Computed values

N at the Ru(0001)/β-Si₃N₄(0001) coincidence interface, one impurity atom per 1.58 nm², near-coincidence match of 25:3 surface cells, in-plane rotation 30°, misfit accommodated by straining Si₃N₄ 2.6% and 2.6%; r2SCAN (remark: this method missed its lab check; an idealized interface, with no sites tried inside the Si3N4; may not be fully relaxed); Rice-Wang change in work of separation per solute atom, solute on the Ru fracture surface (negative if embrittling): -0.69 eV; solute-induced change in work of separation, with the solute on the Ru side after fracture: -0.07 J/m^2